Calculated properties

rev-vdW-DF2 gives the reaction Rh(MeCp)(chd)* → Rh(MeCp)* + chd* on Rh(211) (chd: 1,3-cyclohexadiene) (remark: this method puts whole depositions too far uphill) a reaction energy (each species adsorbed separately) of -2.14 eV.

rev-vdW-DF2 predicts that bond scission in adsorbed NHNH to give 2 NH* on Ru(0001) (remark: not checked against measurements) has a reaction energy (each species adsorbed separately) of -2.25 eV.

HSE06-D3(BJ)//r2SCAN+rVV10 gives the reaction Cl* + H* → HCl(g) (recombinative desorption) at neighbouring atoms of two dimers in one row (Si-Cl and Si-H) on otherwise clean Si(001)-2x1 strained in plane by −3.0% (2.22 nm² cell) (remark: not checked against measurements; a state with two lone dangling bonds may have a lower, spin-polarized form) a reaction energy (to the separated products) of 2.54 eV.

rev-vdW-DF2//r2SCAN+rVV10 predicts that the reaction Mo(C6H6)2 → C12H11Mo* + H* (by C-H scission) at a full inhibitor layer of bis(dimethylamino)dimethylsilane (bound by SiMe2(NMe2)2 → SiC6H17N2* + ½ H2; 2.0 per nm²) on pristine Mo(110) (1.54 nm² cell) (remark: not checked against measurements; a structure isn't fully relaxed; the inhibitors move aside, over an unknown barrier) has a reaction energy (from the separated reactants to the adsorbed products) of 0.72 eV.

RPBE//rev-vdW-DF2 predicts that the reaction CHCHC* → CHC* + CH* on Si-terminated Mo3Si(110) (remark: not checked against measurements) has a reaction energy (each species adsorbed separately) of 1.08 eV.

optB88-vdW//rev-vdW-DF2 gives the surface reaction Al(iPr-amd)Cl2(ads) → AlCl2(ads) + iPr-amd(ads) on NiAl(110) (Al/Ni termination) (iPr-amd: N,N'-diisopropylacetamidinate) (remark: this method puts whole depositions too far uphill) a reaction energy (each species adsorbed separately) of 0.24 eV.

RPBE//rev-vdW-DF2 predicts that the surface reaction CH3CH(CH)NCHCNC(CH2)CH2(ads) + O(ads) → CH3CH(C)NCHCNC(CH2)CH2(ads) + OH(ads) on Ni(111) (remark: not checked against measurements) has a reaction energy (each species adsorbed separately) of 0.02 eV.

r2SCAN+rVV10//rev-vdW-DF2 predicts that COOH(ads) → CO(ads) + OH(ads) on W(110) (remark: not checked against measurements) has a reaction energy (each species adsorbed separately) of -1.25 eV.